Computed values

Task: estimate the ωB97M-V//r²SCAN+rVV10 result for the etch step (*Si)GeHF2 + H2O(g) → *SiH + GeHF2(OH)(g) (H2O breaking the last Ge-Si back bond) on Si(111) with one H on each top Si atom (1.15 nm² slab cell) (remark: r2SCAN+rVV10 missed its lab check on barriers).
Answer: intrinsic activation energy (relative to the adsorbed reactant) 2.15 eV, transition state energy with respect to the separated reactants 1.86 eV, reverse barrier from the adsorbed products 1.95 eV and overall barrier height with desorption, max(E_j − E_i) for state j after state i 2.15 eV

Q: What does r²SCAN+rVV10 give for the etch step (*O)3SiF + HF(g) + HF(g) → (*O)2SiF2 + *OH + HF(g) (HF breaking the Si-O back bond, with a second HF as the proton's relay) on amorphous SiO2 with a surface concentration of 1.4 free –OH sites/nm² (site: Si, initial bonds: F 1.58 Å, O 1.63 Å, O 1.63 Å, O 1.65 Å, bond broken: 1.65 Å, cell area: 1.45 nm²) (remark: this method missed its lab check on barriers; a lower adsorbed state, with the proton already passed, may exist; a lower path may exist; one patch of a glass that a learned potential made; one site of one small amorphous model; other bonds change too; the surface is metastable, as it has a lower form)?
A: The energy barrier from the adsorbed reactants to the transition state is 1.13 eV and the overall barrier height (greatest energy of any state above any preceding one, desorption steps included) is 1.13 eV.